With DFT (r2SCAN), we obtain for a neutral vacant Pt site in trigonal PtAgF₆ (space group P-31c, no. 163) (pure-element reservoirs, 48-atom supercell) (remark: doubtful) a formation energy of 7.48 eV.